Simulation summary

Compound & Symmetry & Case & Method & Result \\
\hline
Li$_{4}$N$_{4}$WZn & No. 59 & - & DFT (r2SCAN) & ρ$_{calc}$ 5.11 g/cc; energy relative to competing phases 11 meV per atom; cohesive energy E$_{c}$ 4.26 eV atom⁻¹ \\
LiMgPt2Sb2 & P-4m2 & - & DFT (PBEsol) & volume 19.9 A^3/atom \\
K5Na5Ga2O8 & Cm & - & DFT (r2SCAN) & volume 16.0 A^3/atom \\
Cs$_{2}$PtSb$_{2}$ & No. 63 & temperature: 200 & Boltzmann equation in PET-MAD, on a structure that the potential relaxed and DFT didn't & mean phonon thermal conductivity κ$_{ph}$ at 200 K from the Peierls-Boltzmann equation with a learned interatomic potential 0.39 W/m-K; largest principal value of the lattice thermal conductivity tensor at 200 K (machine learning interatomic potential, phonon BTE) 0.46 W/m-K; lowest principal lattice thermal conductivity (LTC) at 200 K from a phonon BTE calculation with a machine learning potential (MLP) 0.27 W/m-K; MLIP-based Boltzmann-transport lattice thermal conductivity anisotropy (highest/lowest direction) at 200 K 1.72; orientation-averaged phonon thermal conductivity at 200 K excluding phonon-isotope scattering (BTE with MLIP force constants) 0.39 W/m-K; phonon ⟨Γ/ω⟩ at 200 K (MLIP, BTE) 5.2 % \\
Ba$_{5}$Ga & No. 189 & - & DFT (r2SCAN) & magnetic moment per atom 0.00 μB/atom \\
Y(CO$_{3}$)(OH) & No. 43 & - & G0W0 with spin-orbit coupling & calculated band gap 8.48 eV \\
AgI$_{3}$ & No. 71 & - & hybrid DFT (HSE06) & calculated band gap 0.30 eV \\
Cl$_{2}$PY$_{2}$ & No. 166 & - & r²SCAN+rVV10, for the best-conducting or the mean polarisation & interband onset energy (interband ε₂ = 1, best-conducting or average polarisation) 2.23 eV; energy of the first plasmon for the polarisation of highest conductivity or averaged over polarisations 1.78 eV \\